Simulation summary

Within r²SCAN+rVV10, HfO$_2$ (polar orthorhombic Pca2₁) doped with Y on 6.25% of the cation sublattice and charge-balanced by vacancies on 1.56% of O sites (Hf$_{30}$Y$_2$O$_{63}$ SQS (one configuration), (111) film strained biaxially by -2%, collective polarization reversal with role reversal of polar and spacer layers) is found to have a mean travel of the anions relative to the cations of 0.564 Å and an effective charge of an anion over its travel of -1.96 e.